Compound  System  Theory  Remark  Result
amorphous SiO2 with 4.1 OH per nm²  etch step (*O)SiF3 + CF2(g) → SiF3-CF2-*O (CF2 inserting into the Si-O back bond; once the site has reacted with 2 HF), at a site where one Si atom starts bonded to F at 1.56, F at 1.57, F at 1.57, O at 1.60 Å, 1.45 nm² cell  r2SCAN+rVV10  not checked against measurements; one patch of a glass that a learned potential made; one site of one small amorphous model; the surface is metastable, as it has a lower form  adsorption energy before reaction (negative if bound) -0.43 eV; energy of reaction, separated reactants to product -0.89 eV; best-site reaction energy, ΔE_r, with the separated reactants as the zero of energy -1.00 eV
Cl-covered Si(110)  reaction GeH4(g) + Cl* → H* + GeH3Cl(g) (exchange with a surface group; the two bonds swap partners) at a surface Si atom, 1.25 nm² supercell  r2SCAN+rVV10  not checked against measurements; includes the strain of a crowded layer  adsorption energy before reaction (negative if bound) -0.16 eV; ΔE_rxn from the separated reactants to the separated products -0.19 eV; reaction energy excluding product desorption (separated reactants to adsorbed products) -0.46 eV; desorption energy of the gaseous product 0.27 eV
β-Si3N4(0001) with 6.0 NH2 and 6.0 NH per nm²  reaction N-H* + Sn(NMe2)4 → N-Sn(NMe2)3* + HNMe2 (first ligand exchange), 1.50 nm² cell  HSE06-D3(BJ)//r2SCAN+rVV10  not checked against measurements  adsorption energy before reaction (negative if bound) -0.96 eV; ΔE_rxn from the separated reactants to the separated products -0.78 eV; reaction energy from separated reactants to separated products, best site found -0.84 eV; reaction energy excluding product desorption (separated reactants to adsorbed products) -0.28 eV
monolayer WS2  etch step Cl2(g) → Cl (held as an anion, near the surface but with no covalent bond to it) + Cl (on 1 S) (Cl2 breaking its Cl-Cl bond), 1.39 nm² cell  HSE06-D3(BJ)//r2SCAN+rVV10  not checked against measurements  adsorption energy before reaction (negative if bound) -0.31 eV; energy of reaction, separated reactants to product 1.18 eV
amorphous HfO2 surface with an F coverage of 6.7 nm⁻²  ligand transfer F* + SiCl4 → Cl* + SiFCl3, which hands Cl to a top Hf atom (originally bonded to 5 F and 1 O), 1.19 nm² supercell  RPBE//r2SCAN+rVV10  not checked against measurements; one patch of a glass that a learned potential made; the surface is metastable, as it has a lower form  adsorption energy before reaction (negative if bound) 0.38 eV; ΔE_rxn (separated reactants → separated products) -0.16 eV; E(adsorbed products) − E(separated reactants) 0.40 eV; product desorption energy -0.56 eV
otherwise H-saturated Si(110)  reaction BH3(g) → BH2* + H* (dissociative adsorption) at two bonded surface atoms (bare Ge and bare Ge), 1.25 nm² supercell  HSE06-D3(BJ)//r2SCAN+rVV10 with a CCSD(T) cluster correction  not checked against measurements  adsorption energy before reaction (negative if bound) -1.15 eV; product energy referenced to the separated reactants -1.52 eV
bare W(110)  reaction BCl3 → BCl2* + Cl* (dissociative adsorption), 1.13 nm² cell  RPBE//r2SCAN+rVV10  not checked against measurements  adsorption energy before reaction (negative if bound) -0.85 eV; product energy referenced to the separated reactants -1.60 eV; E(product, best site found) − E(separated reactants) -1.64 eV
4H-SiC(0001), with one H on each top Si atom  reaction Si-H* + Si2Cl6 → Si-Si(SiCl3)Cl2* + HCl (ligand exchange on a hydrogen-ended surface; SiCl3 = trichlorosilyl), 0.98 nm² cell  HSE06-D3(BJ)//r2SCAN+rVV10  not checked against measurements; on the hexagonally stacked one of this polytype's two terraces  reactant adsorption energy (negative if bound) -0.60 eV; ΔE_rxn (separated reactants → separated products) 0.73 eV; energy change on going from infinitely separated reactants to surface-bound products, before any desorb 0.48 eV; desorption energy of the gas-phase product 0.24 eV
amorphous Al2O3 with 7.2 F per nm²  ligand transfer F* + SiCl3(CH3) → Cl* + SiFCl2(CH3), which hands Cl to a top Al atom (originally bonded to 2 O and 2 F), 1.11 nm² cell  HSE06-D3(BJ)//r2SCAN+rVV10  not checked against measurements; one patch of a glass that a learned potential made; the surface is metastable, as it has a lower form  adsorption energy before reaction (negative if bound) -0.81 eV; ΔE_rxn (separated reactants → separated products) -0.29 eV; E(adsorbed products) − E(separated reactants) -0.85 eV; product desorption energy 0.55 eV
hydroxylated β-Ga2O3 substrate, (010) face, OH site density 5.8 nm^-2 (terminal) and 5.8 nm^-2 (bridging)  reaction O-H* + HfCl4 → O-HfCl3* + HCl (first ligand exchange), 1.37 nm² supercell  r2SCAN+rVV10  not checked against measurements  adsorption energy before reaction (negative if bound) -2.58 eV; ΔE_rxn from the separated reactants to the separated products -0.76 eV; reaction energy from separated reactants to separated products, best site found -2.04 eV; reaction energy excluding product desorption (separated reactants to adsorbed products) -0.98 eV; desorption energy of the gaseous product 0.22 eV
adsorbate-free GaN(10-10)  etch step Cl2(g) → Cl (on 1 Ga and 1 N) + Cl (on 1 Ga) (Cl2 breaking its Cl-Cl bond), 0.99 nm² supercell  r2SCAN+rVV10  not checked against measurements  adsorption energy before reaction (negative if bound) -0.91 eV; energy of reaction, separated reactants to product -2.52 eV
Ge(110) with a monolayer of H (one on each outermost Ge atom)  etch step (*Ge)(*GeH)2GeH + HF(g) → (*Ge)(*GeH)2GeF + H2(g) (HF replacing H), cell area 1.36 nm²  rev-vdW-DF2//r2SCAN+rVV10  not checked against measurements  reactant adsorption energy (negative if bound) -0.14 eV; ΔE (separated reactants → separated products) -0.44 eV; final-state energy relative to the separated reactants (products still adsorbed) -0.50 eV; desorption energy of the gas-phase product 0.06 eV